Bi1 Li2 S4 Sb1 (P2/m); HSE06 hybrid DFT; computed min. direct gap: 1.717 eV